We ran DFT-PBEsol on a free-standing 0.99 nm diameter [110] nanowire of Ni (Fm-3m) (18 atoms per repeat, 300 K, current along the wire) (remark: not checked against measurements) and found that its G_ball is 15.5 G₀, its ballistic conductance per unit area is 1.57 ×10¹⁵ S/m², its ballistic conductance per unit area relative to bulk is 0.826, its CRTA conductivity divided by the bulk value at identical τ is 0.776 and its G↑/(G↑ + G↓) in the ballistic limit (↑ = majority spin) is 39 %.

When a free-standing 0.84 nm diameter [001] nanowire of orthorhombic RhSi (Pnma) (26-atom Rh13Si13 repeat unit, axial transport at 300 K) is calculated with PBEsol + non-self-consistent spin-orbit coupling on rescaled r2SCAN geometries (remark: not checked against measurements; partly reconstructed from the ideal cut), the ballistic conductance for a Fermi level shift of -0.2 eV is 2.47 G₀, the ballistic conductance for a Fermi level shift of -0.1 eV is 2.92 G₀, the ballistic conductance for a Fermi level shift of +0.1 eV is 2.22 G₀ and the ballistic conductance for a Fermi level shift of +0.2 eV is 1.28 G₀.